Simulation summary

At the HSE06 hybrid DFT level, orthorhombic perovskite SZO (Pnma, orthorhombic) shows a computed band gap of 5.31 eV.
According to HSE06 hybrid DFT, Zr₂Li₆O₇ (C2/c, monoclinic) has a computed band gap of 5.76 eV.
According to HSE06 hybrid DFT, Na2Sn(BO3)2 (R-3) has a computed band gap of 5.29 eV.
At the HSE06 hybrid DFT level, Ti₂Cr₂LaCa₃O₁₂ (Pm, monoclinic) shows a computed band gap of 0.62 eV.
At the HSE06 hybrid DFT level, Cs₃PSe₄ (Pnma, orthorhombic) shows a computed band gap of 2.95 eV.
At the HSE06 hybrid DFT level, Sr3CdS4 (Pmmm) shows a computed band gap of 2.77 eV.
At the r2SCAN meta-GGA level, Rh₂NiSe₄ (C2/m, monoclinic) shows a computed band gap of 0.00 eV.
At the HSE06 hybrid DFT level, grossite (CA2) shows a computed band gap of 5.83 eV.
According to r2SCAN meta-GGA, beta-NiZn (Pm-3m) has a computed band gap of 0.00 eV.
At the HSE06 hybrid DFT level, (H3O)I (R3m) shows a computed band gap of 4.90 eV.
According to HSE06 hybrid DFT, Ba(ClO₃)₂·H₂O (C2/c, monoclinic) has a computed band gap of 7.10 eV.
At the HSE06 hybrid DFT level, AlNaS₂ (I-42d, tetragonal) shows a computed band gap of 4.77 eV.
According to HSE06 hybrid DFT, Cs₅AsS₄F₂ (Amm2, orthorhombic) has a computed band gap of 3.17 eV.
At the r2SCAN+U level, lithium chromate(V) (Pmn2₁, orthorhombic) shows a computed band gap of 0.57 eV.
According to r2SCAN meta-GGA, SrK₂F₄ (I-42d, tetragonal) has a computed band gap of 7.56 eV.
At the HSE06 hybrid DFT level, Ti₂MnZnO₆ (R3, rhombohedral) shows a computed band gap of 3.58 eV.
According to r2SCANh, AlMgLiH₆ (P321, trigonal) has a computed band gap of 4.73 eV.
At the HSE06 hybrid DFT level, BaCsI₃ (Pnma, orthorhombic) shows a computed band gap of 4.74 eV.
According to r2SCAN+rVV10, NdMgAsO (P4/nmm) (remark: 4f levels left out) has a computed band gap of 1.64 eV.
According to HSE06 hybrid DFT, AlFeLiH₆ (R3, rhombohedral) has a computed band gap of 3.23 eV.
At the HSE06 hybrid DFT level, Li3CuV4O12 (C2) shows a computed band gap of 1.94 eV.
According to r2SCAN meta-GGA, WMo3 (Fm-3m) has a computed band gap of 0.00 eV.
According to HSE06 hybrid DFT, CuV5O12 (C2) has a computed band gap of 1.72 eV.
At the HSE06 hybrid DFT level, Ba₄SbAsO (I4mm, tetragonal) shows a computed band gap of 1.23 eV.